{"compound": "a-InGaZnO4 (cooling rate 270 K/ps)", "system": "In atom (bonded to 6 O; 3.38 Å from the defect) at an O vacancy holding two H (charge 0; as two H on metals; the missing O was bonded to 1 In, 1 Ga and 2 Zn; nearest metals Ga at 1.9 Å, Zn at 2.1 Å, Zn at 3.1 Å, In at 3.3 Å and In at 3.4 Å)", "method": "LAK on r2SCAN geometries", "remark": "such values missed their lab check, which had only other elements; a learned potential made the glass; includes a lasting rearrangement of the glass", "¹¹⁵In quadrupolar coupling constant C_Q [MHz]": 144}